Simulation summary

Formula, Symmetry, Functional, Result
barium zirconium nitride Ba4ZrN4, "P-1, No. 2", r²SCAN, "rms displacement at 298 K (N, a) 0.125 Å; rms displacement at 298 K (N, b) 0.133 Å; rms displacement at 298 K (N, c) 0.134 Å"
C36 HfZn2, "P63/mmc, No. 194", r²SCAN, "rms displacement at 298 K (Hf, c) 0.067 Å; rms displacement at 298 K (Hf, perpendicular to c) 0.068 Å; rms displacement at 298 K (Zn, c) 0.080 Å; rms displacement at 298 K (Zn, perpendicular to c) 0.080 Å"
cesium zinc chloride Cs3ZnCl5, "I4/mcm, No. 140", r²SCAN+rVV10, "rms displacement at 298 K (Cs, c) 0.168 Å; rms displacement at 298 K (Cs, perpendicular to c) 0.160 Å; rms displacement at 298 K (Zn, c) 0.132 Å; rms displacement at 298 K (Zn, perpendicular to c) 0.155 Å; rms displacement at 298 K (Cl, c) 0.173 Å; rms displacement at 298 K (Cl, perpendicular to c) 0.176 Å"
Ba(BF4)2, "C2/m, No. 12", r²SCAN, "rms displacement at 298 K (F, a) 0.160 Å; rms displacement at 298 K (F, b) 0.153 Å; rms displacement at 298 K (F, c) 0.169 Å"
CoGeTeO6, "P-31c, No. 163", r²SCAN+U, "rms displacement at 298 K (Co, c) 0.076 Å; rms displacement at 298 K (Co, perpendicular to c) 0.071 Å; rms displacement at 298 K (Ge, c) 0.069 Å; rms displacement at 298 K (Ge, perpendicular to c) 0.054 Å; rms displacement at 298 K (Te, c) 0.062 Å; rms displacement at 298 K (Te, perpendicular to c) 0.050 Å"
NiB, Pnma, r²SCAN, "rms displacement at 298 K (Ni, a) 0.066 Å; rms displacement at 298 K (Ni, b) 0.068 Å; rms displacement at 298 K (Ni, c) 0.060 Å; rms displacement at 298 K (B, a) 0.071 Å; rms displacement at 298 K (B, b) 0.062 Å; rms displacement at 298 K (B, c) 0.068 Å"
ZrSeS, "P21/m, No. 11", r²SCAN+rVV10, "rms displacement at 298 K (Zr, a) 0.084 Å; rms displacement at 298 K (Zr, b) 0.080 Å; rms displacement at 298 K (Zr, c) 0.124 Å; rms displacement at 298 K (Se, a) 0.093 Å; rms displacement at 298 K (Se, b) 0.086 Å; rms displacement at 298 K (Se, c) 0.093 Å"
SrLaCoO4, I4mm, r²SCAN+U, "rms displacement at 298 K (O, c) 0.079 Å; rms displacement at 298 K (O, perpendicular to c) 0.080 Å"
bismuth gallium aluminum selenide BiGa2AlSe6, "C2/c, No. 15", r²SCAN+rVV10, "rms displacement at 298 K (Bi, a) 0.187 Å; rms displacement at 298 K (Bi, b) 0.127 Å; rms displacement at 298 K (Bi, c) 0.123 Å; rms displacement at 298 K (Ga, a) 0.158 Å; rms displacement at 298 K (Ga, b) 0.125 Å; rms displacement at 298 K (Ga, c) 0.130 Å"
Zn(AsF6)2, "P-1, No. 2", r²SCAN+rVV10, "rms displacement at 298 K (Zn, a) 0.113 Å; rms displacement at 298 K (Zn, b) 0.101 Å; rms displacement at 298 K (Zn, c) 0.122 Å; rms displacement at 298 K (As, a) 0.108 Å; rms displacement at 298 K (As, b) 0.096 Å; rms displacement at 298 K (As, c) 0.109 Å"
SrAg2SnSeS3, P1, r²SCAN+rVV10, "rms displacement at 298 K (S, a) 0.124 Å; rms displacement at 298 K (S, b) 0.129 Å; rms displacement at 298 K (S, c) 0.123 Å"
zinc beryllium sulfide ZnBe2S3, "Fdd2, No. 43", r²SCAN, "rms displacement at 298 K (S, a) 0.076 Å; rms displacement at 298 K (S, b) 0.075 Å; rms displacement at 298 K (S, c) 0.076 Å"
chalcopyrite CdSnP2, I-42d, r²SCAN+rVV10, "rms displacement at 298 K (Cd, c) 0.122 Å; rms displacement at 298 K (Cd, perpendicular to c) 0.118 Å; rms displacement at 298 K (Sn, c) 0.093 Å; rms displacement at 298 K (Sn, perpendicular to c) 0.097 Å; rms displacement at 298 K (P, c) 0.101 Å; rms displacement at 298 K (P, perpendicular to c) 0.099 Å"
BiCuOS, P4/nmm, r²SCAN, "rms displacement at 298 K (Bi, c) 0.093 Å; rms displacement at 298 K (Bi, perpendicular to c) 0.095 Å; rms displacement at 298 K (Cu, c) 0.143 Å; rms displacement at 298 K (Cu, perpendicular to c) 0.141 Å; rms displacement at 298 K (O, c) 0.095 Å; rms displacement at 298 K (O, perpendicular to c) 0.083 Å"
strontium zinc arsenide SrZn2As2, "P-3m1, No. 164", r²SCAN, "rms displacement at 298 K (Sr, c) 0.097 Å; rms displacement at 298 K (Sr, perpendicular to c) 0.092 Å; rms displacement at 298 K (Zn, c) 0.108 Å; rms displacement at 298 K (Zn, perpendicular to c) 0.105 Å; rms displacement at 298 K (As, c) 0.088 Å; rms displacement at 298 K (As, perpendicular to c) 0.085 Å"
silver copper tantalum sulfide Ag2CuTaS4, "Pmn21, No. 31", r²SCAN, "rms displacement at 298 K (Ta, a) 0.107 Å; rms displacement at 298 K (Ta, b) 0.108 Å; rms displacement at 298 K (Ta, c) 0.105 Å; rms displacement at 298 K (S, a) 0.136 Å; rms displacement at 298 K (S, b) 0.136 Å; rms displacement at 298 K (S, c) 0.128 Å"
ordered Sr0.25Ca0.75S, "Cmmm, No. 65", r²SCAN, "rms displacement at 298 K (S, a) 0.088 Å; rms displacement at 298 K (S, b) 0.088 Å; rms displacement at 298 K (S, c) 0.088 Å"
calcium thulium sulfide CaTm2S4, "Pnma, No. 62", r²SCAN, "rms displacement at 298 K (S, a) 0.085 Å; rms displacement at 298 K (S, b) 0.082 Å; rms displacement at 298 K (S, c) 0.089 Å"
palladium chromium oxide Pd2CrO6, "P-1, No. 2", r²SCAN+rVV10, "rms displacement at 298 K (O, a) 0.076 Å; rms displacement at 298 K (O, b) 0.092 Å; rms displacement at 298 K (O, c) 0.088 Å"
Zr2TeS3, C2/m, r²SCAN+rVV10, "rms displacement at 298 K (Zr, a) 0.119 Å; rms displacement at 298 K (Zr, b) 0.082 Å; rms displacement at 298 K (Zr, c) 0.085 Å; rms displacement at 298 K (Te, a) 0.099 Å; rms displacement at 298 K (Te, b) 0.093 Å; rms displacement at 298 K (Te, c) 0.100 Å"
barium zirconium arsenide Ba4ZrAs4, "P42/nmc, No. 137", r²SCAN+rVV10, "rms displacement at 298 K (Ba, c) 0.133 Å; rms displacement at 298 K (Ba, perpendicular to c) 0.121 Å; rms displacement at 298 K (Zr, c) 0.095 Å; rms displacement at 298 K (Zr, perpendicular to c) 0.099 Å; rms displacement at 298 K (As, c) 0.133 Å; rms displacement at 298 K (As, perpendicular to c) 0.116 Å"
CuPdTeO6, "C2/c, No. 15", r²SCAN, "rms displacement at 298 K (Te, a) 0.056 Å; rms displacement at 298 K (Te, b) 0.056 Å; rms displacement at 298 K (Te, c) 0.068 Å; rms displacement at 298 K (O, a) 0.077 Å; rms displacement at 298 K (O, b) 0.076 Å; rms displacement at 298 K (O, c) 0.082 Å"
thallium copper hafnium sulfide TlCuHfS3, "Cmcm, No. 63", r²SCAN, "rms displacement at 298 K (Tl, a) 0.146 Å; rms displacement at 298 K (Tl, b) 0.159 Å; rms displacement at 298 K (Tl, c) 0.226 Å; rms displacement at 298 K (Cu, a) 0.120 Å; rms displacement at 298 K (Cu, b) 0.129 Å; rms displacement at 298 K (Cu, c) 0.098 Å"
niobium iridium sulfide NbIrS4, "Pmn21, No. 31", r²SCAN+rVV10, "rms displacement at 298 K (Ir, a) 0.054 Å; rms displacement at 298 K (Ir, b) 0.066 Å; rms displacement at 298 K (Ir, c) 0.079 Å; rms displacement at 298 K (Nb, a) 0.068 Å; rms displacement at 298 K (Nb, b) 0.073 Å; rms displacement at 298 K (Nb, c) 0.096 Å"